Computed values

Within GGA-PBEsol, a rhombohedral TiTaC2(11-20) slab [R-3m, No. 166] (6.2 Å film) is found to have a N(E) within ~0.2 eV of E_F of 0.597 states/eV per atom.

Within DFT-LDA, an orthorhombic PdAuSn8(010) slab [C222, No. 21] (17.3 Å film) (remark: doubtful: it includes the strain energy of another functional's geometry) is found to have a surface energy per unit area of 0.6 J/m².